Computed values

Within PBE, tetragonal BaO6SrTi2 (P4/mmm) (+1.5% (100) biaxial strain, out-of-plane dimension fixed) (remark: doubtful) is found to have an orientationally averaged effective hole mass (harmonic average) of 1.140 m0.
Within PBE, tetragonal AsBiRb6 (P4/mmm) (P = 4.5 GPa) (remark: doubtful) is found to have an orientationally averaged effective hole mass (harmonic average) of 0.839 m0.
Within PBEsol+D3(BJ), trigonal CaH2O2 (P-3m1) (+1.5% (0001) biaxial strain) is found to have an orientationally averaged effective hole mass (harmonic average) of 1.233 m0.
Within PBEsol, rhombohedral C2HfSi (R3m) (remark: doubtful) is found to have an orientationally averaged effective hole mass (harmonic average) of 1.118 m0.
Within LDA, LuScO3 (P3m1) is found to have an orientationally averaged effective hole mass (harmonic average) of 0.859 m0.
monoclinic LaO8Ta2Y (P2) (sheared by +1.5% between the [010] and [100] axes) was studied in PBE, where its orientationally averaged effective hole mass (harmonic average) equals 2.342 m0, its ΔE vs. the undeformed cell equals 0.537 meV/atom and its shear stress equals 0.854 GPa.
Within PBE, CsLi3S2 (P-3m1) (+1% biaxial strain in the (0001) plane) is found to have an orientationally averaged effective hole mass (harmonic average) of 2.840 m0.
Within PBEsol, In2Ga3P2As3 (Cm) is found to have an orientationally averaged effective hole mass (harmonic average) of 0.077 m0.
Within GFN1-xTB (tight binding), monoclinic Mo2Se7TeW2 (Pm) (remark: doubtful: it relaxed to a cell whose proportions differ from the given one's by over 8%) is found to have an orientationally averaged effective hole mass (harmonic average) of 0.730 m0, a Voigt–Reuss–Hill shear modulus of 37.76 GPa, a Young's modulus (Voigt–Reuss–Hill average) of 92.15 GPa and a polycrystalline Poisson's ratio ν (Hill average) of 0.220.
rhombohedral F12LiNaSb2 (R-3m) was studied in RPBE (remark: doubtful), where its orientationally averaged effective hole mass (harmonic average) equals 4.956 m0.
alpha-MoO3 (Pnma) was studied in rev-vdW-DF2, where its orientationally averaged effective hole mass (harmonic average) equals 1.666 m0.
Within PBE, tetragonal Ba2NbO6Sc (P4/mmm) (+1.5% (001) biaxial strain) is found to have an orientationally averaged effective hole mass (harmonic average) of 1.729 m0, a ΔE vs. the undeformed cell of 6.060 meV/atom and an average of the two in-plane principal stresses (tension taken as positive) of 4.385 GPa.
rhombohedral In3O6Sc (R3) was studied in PBEsol (remark: doubtful), where its orientationally averaged effective hole mass (harmonic average) equals 1.950 m0.
monoclinic ordered In0.75Al0.25N (Pm) (-2% [100] uniaxial strain) was studied in r²SCAN, where its orientationally averaged effective hole mass (harmonic average) equals 0.310 m0, its ΔE vs. the undeformed cell equals 4.008 meV/atom and its applied uniaxial stress (σ > 0 for tension) equals -4.282 GPa.
Within PBE, Bi2WO6 (Cmce) (remark: doubtful) is found to have an orientationally averaged effective hole mass (harmonic average) of 1.704 m0.
Within PBEsol+D3, trigonal ordered Ga0.75Al0.25N (P3m1) (-1.6% [0001] uniaxial strain) is found to have an orientationally averaged effective hole mass (harmonic average) of 0.489 m0, a ΔE vs. the undeformed cell of 3.008 meV/atom and an applied uniaxial stress (σ > 0 for tension) of -5.525 GPa.
orthorhombic Cl5CsPbSn (Fmmm) was studied in PBE, where its orientationally averaged effective hole mass (harmonic average) equals 2.025 m0.
Al3AsSb2 (P3m1) was studied in r²SCAN, where its orientationally averaged effective hole mass (harmonic average) equals 0.219 m0.
HfGeO4 (P-4m2) was studied in LDA (remark: doubtful), where its orientationally averaged effective hole mass (harmonic average) equals 1.645 m0.
orthorhombic Br3CsSr (Pnma) (-2.25% [010] uniaxial strain) was studied in PBE (remark: doubtful), where its orientationally averaged effective hole mass (harmonic average) equals 1.173 m0.
Within PBE+D3+SOC, matlockite-type BrFSr (remark: doubtful) is found to have an orientationally averaged effective hole mass (harmonic average) of 1.103 m0.
Within PBE, rhombohedral AlLu2N4Y (R3m) (remark: doubtful: the gap is so narrow that the bands may be inverted) is found to have an orientationally averaged effective hole mass (harmonic average) of 0.373 m0.
Within r²SCAN, trigonal Cd2IP (P3m1) is found to have an orientationally averaged effective hole mass (harmonic average) of 0.178 m0.
Within r²SCAN, rhombohedral AlIn2O6Y (R3) (-0.8% [0001] uniaxial strain) is found to have an orientationally averaged effective hole mass (harmonic average) of 2.236 m0, a ΔE vs. the undeformed cell of 0.547 meV/atom and an applied uniaxial stress (σ > 0 for tension) of -1.563 GPa.
Within PBEsol, monoclinic GeO6SiZr (P2) (remark: doubtful) is found to have an orientationally averaged effective hole mass (harmonic average) of 2.527 m0.
Within WC, monoclinic Cs2FeGaS4 (C2) (+3% (001) biaxial strain) (remark: doubtful) is found to have an orientationally averaged effective hole mass (harmonic average) of 2.954 m0.
Within r²SCAN, tetragonal AsO4Sc (I4_1/a) is found to have an orientationally averaged effective hole mass (harmonic average) of 1.625 m0.
Within PBEsol, tetragonal Fe2Si3 (P-4c2) (remark: doubtful: the gap is so narrow that the bands may be inverted) is found to have an orientationally averaged effective hole mass (harmonic average) of 0.550 m0.
monoclinic CdMnTe2 (Cm) (-0.75% [010] uniaxial strain) was studied in PBEsol (remark: doubtful), where its orientationally averaged effective hole mass (harmonic average) equals 0.354 m0.
Within BLYP, monoclinic ordered Hf0.5Zr0.5O2 (Pc) is found to have an orientationally averaged effective hole mass (harmonic average) of 1.880 m0.
Within LDA, tetragonal Ba4Bi3NaO (I4/mcm) is found to have an orientationally averaged effective hole mass (harmonic average) of 0.582 m0.
Within GLLB-SC, monoclinic GeSeSnTe (Pm) (sheared by +3.6% between the [100] and [010] axes) is found to have an orientationally averaged effective hole mass (harmonic average) of 0.493 m0.